[r²SCAN+rVV10] TiZrN2Br2 (space group P2/c): calculated band gap = 1.45 eV